DFT results

A two-dimensional crystal of BiSnSbTe₄ in R3m, #160 (layer number N = 1) was studied in rev-vdW-DF2, where its enthalpy of formation equals -0.2 eV atom⁻¹.